Calculated properties

Formula	Space group	Case	Method	Remark	Result
Nb₃Ti₃Zr(010) surface	P2₁/m	slab thickness = 11.8 Å	hybrid DFT (HSE06)	-	DOS within ~0.2 eV of E_F 1.036 states/eV per atom
LuSn₂	-	(001)-cut slab, ≈8 Å thick, Lu → Y substitution at the outermost Lu sites	DFT (r2SCAN)	doubtful	DOS within ~0.2 eV of E_F 0.434 states/eV per atom
OV(001) surface	P4/nmm	slab thickness = 13.4 Å	PBEsol+U	-	DOS within ~0.2 eV of E_F 0.219 states/eV per atom; spin polarisation near the Fermi level 71.99 %; largest local spin magnetic moment μ_spin 2.360 Bohr magnetons
Nb₅Ta₄(10-10) surface	P-3m1	slab thickness = 16.1 Å	r2SCAN+SOC	-	DOS within ~0.2 eV of E_F 1.331 states/eV per atom
Hf₃O	P6₃22	-	r2SCAN+D3(BJ)	-	DOS within ~0.2 eV of E_F 0.501 states/eV per atom
Ti₄W	P2₁/m	-	TM	-	DOS within ~0.2 eV of E_F 1.355 states/eV per atom
Ga₃Ge₂Y₃Zn(10-10) surface	P-62m	slab thickness = 18.3 Å	DFT (LDA)	-	DOS within ~0.2 eV of E_F 0.386 states/eV per atom
CaNiGa2	Cmcm	(110) surface, 3.7 Å film	vdW-DF	doubtful	DOS within ~0.2 eV of E_F 0.563 states/eV per atom
Ir₂Pt(001) surface	Cmcm	slab thickness = 9.6 Å	HSE12s	-	DOS within ~0.2 eV of E_F 0.987 states/eV per atom
Mo₂NbTa₃(110) surface	P4/mmm	slab thickness = 4.5 Å	hybrid DFT (HSE06)	-	DOS within ~0.2 eV of E_F 0.919 states/eV per atom
Ga₂PtZr₂(100) surface	P4/mbm	slab thickness = 16.2 Å	DFT (r2SCAN)	-	DOS within ~0.2 eV of E_F 0.532 states/eV per atom
CGe₆Si(11-20) surface	R3m	slab thickness = 5.7 Å	rev-vdW-DF2	-	DOS within ~0.2 eV of E_F 0.288 states/eV per atom